{"formula": "Ba2SnTiO6", "sg": "P4/mmm", "case": "+1% biaxial strain in the (110) plane", "xc": "rigid-ion Morse (force field)", "E_strain [meV per atom]": 2.688, "mean in-plane stress σ∥ (positive = tensile) [GPa]": 3.154}
{"formula": "HfSnSi2O8", "sg": "P2", "xc": "DFT-PBE", "formation energy per atom [eV/atom]": -2.45}